Calculated properties

At the r²SCAN+rVV10 level, a pseudomorphic Mo overlayer on Ru(0001) (remark: this method missed its lab check on wetting) shows a formation energy per atom of monolayer 1 relative to the unstrained bulk metal (negative = wetting) of 0.22 eV, a layer 2 addition energy per atom, relative to the equilibrium bulk metal of 0.38 eV, a layer 3 addition energy per atom, relative to the equilibrium bulk metal of 0.45 eV, a Δγ = (EML/sub − E_sub − N E_bulk)/A of 0.56 J/m2, a cohesive energy per atom of the first monolayer on the substrate, including film–substrate bonding, vs. free atoms (positive = bound) of 5.77 eV and an E_buried − E_overlayer per film atom, for the first monolayer under the top substrate layer of -0.28 eV. At the rev-vdW-DF2 level, pseudomorphic Hf on bare TiN(100) (remark: the same calculation in r2SCAN+rVV10 missed its lab check on wetting) shows a formation energy per atom of monolayer 1 relative to the unstrained bulk metal (negative = wetting) of 0.17 eV, a layer 2 addition energy per atom, relative to the equilibrium bulk metal of 0.00 eV, a layer 3 addition energy per atom, relative to the equilibrium bulk metal of 0.07 eV, a Δγ = (EML/sub − E_sub − N E_bulk)/A of 0.30 J/m2 and a cohesive energy per atom of the first monolayer on the substrate, including film–substrate bonding, vs. free atoms (positive = bound) of 6.31 eV. At the RPBE level, a pseudomorphic Al overlayer on Mg(0001) (remark: the same calculation in r2SCAN+rVV10 missed its lab check on wetting) shows a formation energy per atom of monolayer 1 relative to the unstrained bulk metal (negative = wetting) of 0.38 eV, a layer 2 addition energy per atom, relative to the equilibrium bulk metal of 0.12 eV, a layer 3 addition energy per atom, relative to the equilibrium bulk metal of 0.10 eV, a Δγ = (EML/sub − E_sub − N E_bulk)/A of 0.67 J/m2, a cohesive energy per atom of the first monolayer on the substrate, including film–substrate bonding, vs. free atoms (positive = bound) of 2.78 eV and an E_buried − E_overlayer per film atom, for the first monolayer under the top substrate layer of -0.22 eV. At the r²SCAN+rVV10 level, an epitaxial Zn film lattice-matched in plane to the bare TaC(100) substrate (remark: this method missed its lab check on wetting) shows a formation energy per atom of monolayer 1 relative to the unstrained bulk metal (negative = wetting) of 0.48 eV, a layer 2 addition energy per atom, relative to the equilibrium bulk metal of -0.16 eV, a layer 3 addition energy per atom, relative to the equilibrium bulk metal of 0.10 eV, a Δγ = (EML/sub − E_sub − N E_bulk)/A of 0.78 J/m2 and a cohesive energy per atom of the first monolayer on the substrate, including film–substrate bonding, vs. free atoms (positive = bound) of 1.21 eV. At the r²SCAN+rVV10 level, a molybdenum film strained to the in-plane lattice constant of bare, tantalum-terminated θ-TaN(0001) (remark: this method missed its lab check on wetting; the slab's magnetism may be an artefact) shows a formation energy per atom of monolayer 1 relative to the unstrained bulk metal (negative = wetting) of 0.20 eV, a layer 2 addition energy per atom, relative to the equilibrium bulk metal of 0.16 eV, a layer 3 addition energy per atom, relative to the equilibrium bulk metal of 0.34 eV, a Δγ = (EML/sub − E_sub − N E_bulk)/A of 0.43 J/m2 and a cohesive energy per atom of the first monolayer on the substrate, including film–substrate bonding, vs. free atoms (positive = bound) of 5.79 eV. According to r²SCAN+rVV10, a pseudomorphic Os overlayer on Cu(110) (remark: this method missed its lab check on wetting; a stack has a lower form in a 2×2 cell) has a formation energy per atom of monolayer 1 relative to the unstrained bulk metal (negative = wetting) of 2.09 eV, a layer 2 addition energy per atom, relative to the equilibrium bulk metal of -0.09 eV, a Δγ = (EML/sub − E_sub − N E_bulk)/A of 3.74 J/m2, a cohesive energy per atom of the first monolayer on the substrate, including film–substrate bonding, vs. free atoms (positive = bound) of 6.47 eV and an E_buried − E_overlayer per film atom, for the first monolayer under the top substrate layer of -0.86 eV. According to RPBE, pseudomorphic Ru on Rh(111) (remark: the same calculation in r2SCAN+rVV10 missed its lab check on wetting) has a formation energy per atom of monolayer 1 relative to the unstrained bulk metal (negative = wetting) of 0.34 eV, a layer 2 addition energy per atom, relative to the equilibrium bulk metal of -0.11 eV, a layer 3 addition energy per atom, relative to the equilibrium bulk metal of -0.04 eV, a Δγ = (EML/sub − E_sub − N E_bulk)/A of 0.84 J/m2, a cohesive energy per atom of the first monolayer on the substrate, including film–substrate bonding, vs. free atoms (positive = bound) of 5.64 eV and an E_buried − E_overlayer per film atom, for the first monolayer under the top substrate layer of -0.35 eV. At the RPBE level, pseudomorphic Pt on bare TiC(100) (remark: the same calculation in r2SCAN+rVV10 missed its lab check on wetting) shows a formation energy per atom of monolayer 1 relative to the unstrained bulk metal (negative = wetting) of 0.22 eV, a layer 2 addition energy per atom, relative to the equilibrium bulk metal of -0.06 eV, a layer 3 addition energy per atom, relative to the equilibrium bulk metal of 0.17 eV, a Δγ = (EML/sub − E_sub − N E_bulk)/A of 0.38 J/m2 and a cohesive energy per atom of the first monolayer on the substrate, including film–substrate bonding, vs. free atoms (positive = bound) of 4.61 eV. At the RPBE level, a pseudomorphic Zn overlayer on bare TiN(111)-Ti (remark: the same calculation in r2SCAN+rVV10 missed its lab check on wetting; the slab's magnetism may be an artefact) shows a formation energy per atom of monolayer 1 relative to the unstrained bulk metal (negative = wetting) of -0.74 eV, a layer 2 addition energy per atom, relative to the equilibrium bulk metal of -0.06 eV, a layer 3 addition energy per atom, relative to the equilibrium bulk metal of -0.01 eV, a Δγ = (EML/sub − E_sub − N E_bulk)/A of -1.53 J/m2 and a cohesive energy per atom of the first monolayer on the substrate, including film–substrate bonding, vs. free atoms (positive = bound) of 1.48 eV. At the rev-vdW-DF2 level, a vanadium film strained to the in-plane lattice constant of bare, tantalum-terminated θ-TaN(0001) (remark: the same calculation in r2SCAN+rVV10 missed its lab check on wetting; a layer relaxed to another structure in this method) shows a formation energy per atom of monolayer 1 relative to the unstrained bulk metal (negative = wetting) of 0.21 eV, a layer 2 addition energy per atom, relative to the equilibrium bulk metal of -0.09 eV, a layer 3 addition energy per atom, relative to the equilibrium bulk metal of 0.25 eV and a Δγ = (EML/sub − E_sub − N E_bulk)/A of 0.44 J/m2. At the r²SCAN+rVV10 level, pseudomorphic V on TiN(111), with a full layer of O in the places of the next N (remark: this method missed its lab check on wetting; an idealized termination) shows a formation energy per atom of monolayer 1 relative to the unstrained bulk metal (negative = wetting) of 1.32 eV, a layer 2 addition energy per atom, relative to the equilibrium bulk metal of -0.17 eV, a layer 3 addition energy per atom, relative to the equilibrium bulk metal of 0.38 eV, a Δγ = (EML/sub − E_sub − N E_bulk)/A of 2.73 J/m2 and a cohesive energy per atom of the first monolayer on the substrate, including film–substrate bonding, vs. free atoms (positive = bound) of 3.60 eV. According to RPBE, a pseudomorphic Ru overlayer on Ir(111) (remark: the same calculation in r2SCAN+rVV10 missed its lab check on wetting) has a formation energy per atom of monolayer 1 relative to the unstrained bulk metal (negative = wetting) of 0.21 eV, a layer 2 addition energy per atom, relative to the equilibrium bulk metal of -0.11 eV, a layer 3 addition energy per atom, relative to the equilibrium bulk metal of -0.04 eV, a Δγ = (EML/sub − E_sub − N E_bulk)/A of 0.52 J/m2, a cohesive energy per atom of the first monolayer on the substrate, including film–substrate bonding, vs. free atoms (positive = bound) of 5.76 eV and an E_buried − E_overlayer per film atom, for the first monolayer under the top substrate layer of -0.34 eV.